Simulation summary

When orthorhombic perovskite CaVO3 is calculated with r2SCAN+U, the average volume per atom is 10.8 Å^3/atom.
When Cu3MgFe2O8 [R-3m, No. 166] is calculated with r2SCAN, the average volume per atom is 10.1 Å^3/atom.
When a disordered solid solution of GexY1−xTe (x = 0.233) [Imm2, No. 44] is calculated with r2SCAN+rVV10 (remark: The cell didn't keep the structure that is given, since its atoms moved up to 2.2 Å from their sites and it was strained by 7%, so its values are those of a distorted form), the average volume per atom is 30.9 Å^3/atom.
When Y2GeBr2 [R-3m] is calculated with r2SCAN+rVV10, the average volume per atom is 28.7 Å^3/atom.